We ran r2SCAN+rVV10 on Hf₀.₅Zr₀.₅O₂ in the tetragonal P42/nmc structure with Sc replacing 6.25% of the cations, charge-balanced by vacancies on 1.56% of the O sites (epitaxial constraint: polar phase (001), biaxial strain 0%, orientation of lowest energy for this phase, 1 SQS, Hf₁₅Zr₁₅Sc₂O₆₃) and found that its volume per cation site is 33.42 Å3 and its in-plane film stress, averaged over the two in-plane directions (tensile > 0) is 1.4 GPa.
We ran r2SCAN+rVV10 on polar orthorhombic (Pca21) Hf0.5Zr0.5O2 (clamped to the polar phase's (001) plane at +1% biaxial strain, in its own lowest orientation, one quasi-random Hf16Zr16O64 cell) and found that its volume per cation site is 33.83 Å3 and its in-plane film stress, averaged over the two in-plane directions (tensile > 0) is 3.0 GPa.
When calcium- and hafnium-codoped wurtzite GaN, with 16.7% and 16.7% of cation sites occupied, respectively ((0001)-oriented film at 0% biaxial strain, single Ga₃₂Ca₈Hf₈N₄₈ special quasirandom structure) is calculated with r2SCAN+rVV10, the volume per cation site is 25.65 Å3, the axial ratio is 1.579, the mean u parameter is 0.3856 and the in-plane film stress, averaged over the two in-plane directions (tensile > 0) is 0.0 GPa.
When ZrO₂ in the polar orthorhombic Pca2_1 structure with La replacing 6.25% and Ga replacing 6.25% of the cations, charge-balanced by vacancies on 3.12% of the O sites (σ = 0, single SQS configuration, Zr₂₈La₂Ga₂O₆₂) is calculated with r2SCAN+rVV10 (remark: the polar phase is strongly distorted), the volume per cation site is 34.43 Å3 and the ⟨δ_polar⟩ of the anions from fluorite sites is 0.171 Å.
We ran r2SCAN+rVV10 on sphalerite-type AlN with Ca and Ta occupying 8.33% and 4.17% of the cation sublattice, respectively (σ = 0, single SQS configuration, Al₄₂Ca₄Ta₂N₄₈) and found that its volume per cation site is 22.12 Å3.
When polar orthorhombic (Pca21) Hf0.5Zr0.5O2 with Ce on 6.25% of the cation sites (stress-free, one quasi-random Hf15Zr15Ce2O64 cell, uniform polarization reversal with the polar and spacer layers swapping roles) is calculated with r2SCAN+rVV10 (remark: another path to the same state is lower), the VTS per cation is 36.29 Å3 and the calculated band-gap energy (at the transition state) is 2.5 eV.
When rock-salt AlN doped with 4.17 at.% Yb (cation basis) (σ = 0, single SQS configuration, Al₄₆Yb₂N₄₈) is calculated with r2SCAN+rVV10, the volume per cation site is 16.95 Å3.
When rock salt AlN with Y on 8.33% of the cation sites (stress-free, one quasi-random Al44Y4N48 cell) is calculated with r2SCAN+rVV10, the volume per cation site is 17.64 Å3.
When wurtzite AlN with Hf on 2.08% of the cation sites and C on 2.08% of the anion sites (stress-free, one quasi-random Al47HfCN47 cell) is calculated with r2SCAN+rVV10, the volume per cation site is 20.95 Å3, the axial ratio is 1.591 and the mean u parameter is 0.3840.
When B4 GaN with 8.33% As occupancy of the anion site (no applied stress, Ga₄₈N₄₄As₄ supercell, polarization reversed uniformly by way of the layered hexagonal phase) is calculated with r2SCAN+rVV10, the VTS per cation is 24.23 Å3, the (c/a)_TS is 1.495 and the calculated band-gap energy (at the transition state) is 1.4 eV.
When antipolar orthorhombic Pbca ZrO₂ with an uncompensated oxygen-vacancy concentration of 6.25% of O sites (supercell of Zr₃₂O₆₀, σij = 0 for all components) is calculated with r2SCAN+rVV10, the volume per cation site is 33.39 Å3.
When zinc blende AlN with Y on 4.17% of the cation sites (stress-free, one quasi-random Al46Y2N48 cell) is calculated with r2SCAN+rVV10, the volume per cation site is 21.33 Å3.
We ran r2SCAN+rVV10 on In-substituted wurtzite Ga₀.₇₅Sc₀.₂₅N (4.17% cation-site substitution) (zero pressure, single Ga₃₄Sc₁₂In₂N₄₈ SQS realization, lowest switching path found with all atoms free to move independently, 48 f.u.) and found that its VTS per cation is 24.76 Å3, its (c/a)_TS is 1.592 and its calculated band-gap energy (at the transition state) is 2.3 eV.
When HfO₂ in the polar orthorhombic Pca2_1 structure with La replacing 6.25% and Gd replacing 6.25% of the cations, charge-balanced by vacancies on 3.12% of the O sites (σ = 0, one Hf₂₈La₂Gd₂O₆₂ SQS supercell, coherent polarization reversal with polar/spacer layer exchange) is calculated with r2SCAN+rVV10 (remark: includes an atom's hop to another site; 4f levels left out), the VTS per cation is 34.34 Å3 and the calculated band-gap energy (at the transition state) is 4.5 eV.
We ran r2SCAN+rVV10 on the polar Pca2₁ phase of Hf₀.₅Zr₀.₅O₂ with 6.25 cat.% Ge ((111)-oriented film at +2% biaxial strain, single Hf₁₅Zr₁₅Ge₂O₆₄ special quasirandom structure) and found that its volume per cation site is 34.12 Å3, its ⟨δ_polar⟩ of the anions from fluorite sites is 0.207 Å and its in-plane film stress, averaged over the two in-plane directions (tensile > 0) is 4.8 GPa.
When polar orthorhombic (Pca21) Hf0.5Zr0.5O2 with Y on 12.5% of the cation sites and W on 6.25% of the cation sites (stress-free, one quasi-random Hf13Zr13Y4W2O64 cell) is calculated with r2SCAN+rVV10, the volume per cation site is 34.12 Å3 and the ⟨δ_polar⟩ of the anions from fluorite sites is 0.270 Å.
When charge-compensated wurtzite Al₀.₈₃Sc₀.₁₇N with 2.08% of the cation sites and 2.08% of the N sites vacant (σ = 0, single SQS configuration, Al₃₉Sc₈N₄₇) is calculated with r2SCAN+rVV10, the volume per cation site is 21.95 Å3, the axial ratio is 1.568 and the mean u parameter is 0.3944.
When Ga-substituted polar orthorhombic Hf₀.₅Zr₀.₅O₂ with Ga on 6.25% of cation sites and 1.56% of the O sites vacant to compensate it ((001) film, +1% biaxial strain, one Hf₁₅Zr₁₅Ga₂O₆₃ SQS, lowest-barrier unconstrained switching path found, 32 f.u.) is calculated with r2SCAN+rVV10, the VTS per cation is 34.03 Å3 and the calculated band-gap energy (at the transition state) is 3.9 eV.
When sphalerite-type AlN with Mg and Si occupying 16.7% and 16.7% of the cation sublattice, respectively (σ = 0, single SQS configuration, Al₃₂Mg₈Si₈N₄₈) is calculated with r2SCAN+rVV10, the volume per cation site is 20.97 Å3.
When antipolar orthorhombic (Pbca) HfO2 with Al on 12.5% of the cation sites and compensating vacancies on 3.12% of the O sites, with the dopants filling adjacent cation planes in turn, normal to the polar phase's a axis (supercell of Hf₂₈Al₄O₆₂, σij = 0 for all components) is calculated with r2SCAN+rVV10, the volume per cation site is 32.16 Å3.
When rs-Al₀.₆₇Sc₀.₃₃N with 18.8% Ge and 6.25% charge-compensating vacancies on the cation sites (σ = 0, single SQS configuration, Al₂₀Sc₁₆Ge₉N₄₈) is calculated with r2SCAN+rVV10, the volume per cation site is 19.24 Å3.
When ZrO₂ in the tetragonal P42/nmc structure with Mn replacing 9.38% of the cations, charge-balanced by vacancies on 4.69% of the O sites (σ = 0, single SQS configuration, Zr₂₉Mn₃O₆₁) is calculated with r2SCAN+rVV10 (remark: an electronic state is unsure), the volume per cation site is 33.22 Å3 and the N↑ − N↓ spin moment per cell, starting from parallel spins is 15 Bohr magnetons.
When Al₀.₇₅Sc₀.₂₅N (wurtzite), O content 6.25% of anion sites, compensating cation vacancies 2.08% of cation sites ((0001)-oriented film at -3% biaxial strain, single Al₃₅Sc₁₂N₄₅O₃ special quasirandom structure) is calculated with r2SCAN+rVV10, the volume per cation site is 21.71 Å3, the axial ratio is 1.643, the mean u parameter is 0.3812 and the in-plane film stress, averaged over the two in-plane directions (tensile > 0) is -11.5 GPa.
We ran r2SCAN+rVV10 on Gd-substituted polar orthorhombic ZrO₂ with Gd on 6.25% of cation sites and 1.56% of the O sites vacant to compensate it (epitaxial constraint: polar phase (001), biaxial strain -2%, orientation of lowest energy for this phase, 1 SQS, Zr₃₀Gd₂O₆₃) and found that its volume per cation site is 34.21 Å3 and its in-plane film stress, averaged over the two in-plane directions (tensile > 0) is -1.9 GPa.
We ran r2SCAN+rVV10 on polar orthorhombic (Pca21) ZrO2 with La on 3.12% of the cation sites, Gd on 3.12% of the cation sites and compensating vacancies on 1.56% of the O sites (stress-free, one quasi-random Zr30LaGdO63 cell, uniform polarization reversal with oxygen crossing the cation planes, through Pbcm) (remark: 4f levels left out) and found that its VTS per cation is 33.65 Å3 and its calculated band-gap energy (at the transition state) is 3.8 eV.
When polar orthorhombic ZrO₂ (space group Pca2_1) with 12.5% of the cations replaced by Y and 12.5% by Ta (σ = 0, one Zr₂₄Y₄Ta₄O₆₄ SQS supercell, coherent polarization reversal with polar/spacer layer exchange) is calculated with r2SCAN+rVV10 (remark: another path to the same state is lower), the VTS per cation is 36.81 Å3 and the calculated band-gap energy (at the transition state) is 4.6 eV.
When strontium- and germanium-codoped wurtzite GaN, with 12.5% and 12.5% of cation sites occupied, respectively (σ = 0, single SQS configuration, Ga₃₆Sr₆Ge₆N₄₈) is calculated with r2SCAN+rVV10, the volume per cation site is 24.51 Å3, the axial ratio is 1.618 and the mean u parameter is 0.3785.
When tetragonal (P42/nmc) ZrO2 with Gd on 6.25% of the cation sites, Si on 3.12% of the cation sites and compensating vacancies on 1.56% of the O sites (stress-free, one quasi-random Zr29Gd2SiO63 cell) is calculated with r2SCAN+rVV10, the volume per cation site is 33.68 Å3.
We ran r2SCAN+rVV10 on o-HfO₂ (Pca2₁, polar) ((011)-oriented film under +2% epitaxial (biaxial) strain, coherent polarization switching through the tetragonal phase) (remark: the tetragonal structure is distorted) and found that its VTS per cation is 34.02 Å3 and its calculated band-gap energy (at the transition state) is 5.1 eV.
When polar orthorhombic (Pca21) Hf0.5Zr0.5O2 with Al on 18.8% of the cation sites and compensating vacancies on 4.69% of the O sites (stress-free, one quasi-random Hf13Zr13Al6O61 cell) is calculated with r2SCAN+rVV10, the volume per cation site is 32.62 Å3 and the ⟨δ_polar⟩ of the anions from fluorite sites is 0.174 Å.
We ran r2SCAN+rVV10 on tetragonal (P42/nmc) Hf0.5Zr0.5O2 with La on 3.12% of the cation sites, Gd on 3.12% of the cation sites and compensating vacancies on 1.56% of the O sites (stress-free, one quasi-random Hf15Zr15LaGdO63 cell) (remark: the tetragonal cell is distorted, and is tetragonal only on average) and found that its volume per cation site is 33.89 Å3.
When h-BN-like Al₀.₇₅Sc₀.₂₅N with 4.17% In substitution on the cation sublattice, layers constrained to be planar (σ = 0, single SQS configuration, Al₃₄Sc₁₂In₂N₄₈) is calculated with r2SCAN+rVV10, the volume per cation site is 21.62 Å3 and the axial ratio is 1.258.